Computed values

| formula | case | functional | remark | E(TS) − E(adsorbed state) [eV] | TS energy relative to separated reactants [eV] | reverse barrier [eV] | overall activation energy, taken as the largest climb from any state to a later one [eV] |
|---|---|---|---|---|---|---|---|
| dimer-reconstructed Si(100)-(2×1) surface with each dimer atom capped by one F | etch step F2(g) → F (on a further Si) + F (on its neighbour Si and the site's own Ge), with the surface's Si-Ge (the named bond) parted (the first reaction of F2 near the Ge-Si back bond of (*Si)2(*SiF)GeF; Ge in place of the reacting Si atom), surface area of 1.18 nm² per cell | RPBE//r2SCAN+rVV10 | r2SCAN+rVV10 missed its lab check on barriers; another bond may react more easily | 0.11 | 0.36 | 5.00 | 0.36 |